First-principles data

[PBEsol] MgCd3Te4 in P3m1: calculated E_gap = 1.0 eV
[LDA] CaZn2O3 in P31m: calculated lowest direct bandgap = 1.444 eV
[PBEsol] Cu3Au-type HfPt3, -2.25% biaxial strain parallel to (001): minimum optical phonon frequency ω_min at the Γ point (imaginary modes negative) = 110.0 cm⁻¹
[PBEsol] Cd3Hg2S4Te in Imm2, +1.5% biaxial strain parallel to (100): minimum optical phonon frequency ω_min at the Γ point (imaginary modes negative) = 18.99 cm⁻¹
[PBEsol] BaPtSn in P-6m2: volumetric mass density = 8.709 g/cm³, mean nearest-neighbour distance = 2.954 Å, cell parameter a = 4.608 Å, unit-cell edge length c = 4.677 Å, mean bond length between the Pt site and its 3 nearest neighbours = 2.661 Å
[PBEsol] Mn4Pd in I4/mmm (remark: not the ground state): calculated E_gap = 0.0 eV
[PET-OMAD-S (machine-learned potential)] Ti2GaGe3 in Amm2, +1.6% biaxial strain parallel to (001): ΔE vs. the undeformed cell = 6.466 meV per atom, mean biaxial stress (tension positive) = 4.026 GPa
[r²SCAN] HfScZn2 in Fm-3m, using the HfTiZn2 cell parameters (remark: without LO-TO splitting): highest-frequency Γ mode without LO–TO splitting = 266 cm⁻¹
[PET-OMat-S (machine-learned potential)] Pd5Sn in C2/m, +3% biaxial strain in the (010) plane: ΔE vs. the undeformed cell = 9.857 meV per atom, mean biaxial stress (tension positive) = 3.042 GPa
[PET-MAD-S 1.6 (machine-learned potential)] MgInF6 in Fm-3m (remark: without LO-TO splitting): highest-frequency Γ mode without LO–TO splitting = 566 cm⁻¹
[r²SCAN] Ba2Bi2S5 in C2/m: mean electronic dielectric constant ε∞ = 8.433, long-wavelength index of refraction (isotropic average) = 2.904
[r²SCAN] CsC2O2 in C2/m, ε_[010] = -2.4%, uniaxial: static k value = 6
[PBEsol] BaCuBiSe3 in P21/m (remark: doubtful): mean electronic dielectric constant ε∞ = 10.15, κl,avg (300 K) = 0.975 W/(m K), directionally averaged lattice thermal conductivity at room temperature without isotope scattering = 0.977 W/(m K), long-wavelength index of refraction (isotropic average) = 3.187
[M06-2X] TaPtAl in F-43m, -3.6% uniaxial strain along [110] (remark: doubtful): calculated lowest direct bandgap = 3.005 eV
[r2SCAN+rVV10] Mg3MnO4 in Pm-3m: largest on-site spin moment = 4.245 μ_B
[PBEsol] SrZrV2O8 in P-3m1: bulk modulus = 74 GPa
[PET-OMat-S (machine-learned potential)] AgHg2InSe4 in Cm: bulk modulus = 40 GPa
[HSE06] HgSnSTe in C2/m, using the PbSnSTe cell parameters: near-Fermi-level density of states (DOS, window half-width ≈ 0.2 eV) = 0.365 states/eV per atom
[HSE06+D3(BJ)] Cu2SnCl6 in R3, +1.5% biaxial strain in the (0001) plane: volume = 23 Å3/atom
[PBEsol] ZrRu4Si3 in P4/mmm: stiffness matrix element C33 = 394.6 GPa, stiffness matrix element C44 = 74.30 GPa, Poisson's ratio (Hill) = 0.328, polycrystalline longitudinal sound velocity = 6.580 km s⁻¹, aggregate shear-wave velocity VS = 3.331 km s⁻¹, Debye temperature ΘD from the average sound velocity = 468.2 K
[HSE06+D3] Li2TeI6 in R-3: volume = 36 Å3/atom
[LDA] CsRb3Se2 in P-4m2: directionally averaged hole effective mass (harmonic mean) = 1.776 m₀
[MGGAC] WMnO4 in Cmmm: net magnetic moment μ = 0.0 μB/atom
[LDA] GeSi6C in R3m, at 5 GPa: volume = 17 Å3/atom
[MACE-MPA-0 (machine-learned potential)] Zn4NiAu in P4/mmm, using the Pt4NiAu cell parameters (remark: without LO-TO splitting): highest-frequency Γ mode without LO–TO splitting = 171 cm⁻¹
[WC] LiNbCu4 in F-43m: near-Fermi-level density of states (DOS, window half-width ≈ 0.2 eV) = 0.688 states/eV per atom
[PBEsol] AlGa2P2Sb in Cm, +2% biaxial strain parallel to (100), zero out-of-plane strain (remark: doubtful): mean electronic dielectric constant ε∞ = 12.31, long-wavelength index of refraction (isotropic average) = 3.508
[PBEsol] SrBaMgPAs in Cmc21 (remark: doubtful): static k value = 16
[WC] LiZr3 in Pmmn: near-Fermi-level density of states (DOS, window half-width ≈ 0.2 eV) = 1.055 states/eV per atom
[HSE06] In2AlGaSe4 in I-42m: near-Fermi-level density of states (DOS, window half-width ≈ 0.4 eV) = 0.100 states/eV per atom, isotropic shear modulus μ (Hill approximation) = 22.51 GPa, modulus of elasticity (Hill average) = 54.23 GPa, maximum phonon frequency at Γ (simulation cell) = 397.6 cm⁻¹, InGaSe2–InAlSe2 mixing energy (I4/mcm endmembers as reference) = 0.618 meV per atom, Poisson's ratio (Hill) = 0.204
[r²SCAN] RbLiZnS2 in C2/c, +4.5% biaxial strain parallel to (100): volume = 23 Å3/atom
[LDA] C40 CrSi2, -1.5% biaxial strain parallel to (0001): calculated lowest direct bandgap = 0.602 eV; vs experiment: unstrained CrSi2 (P6222): smallest direct gap = 0.67 eV (optical absorption)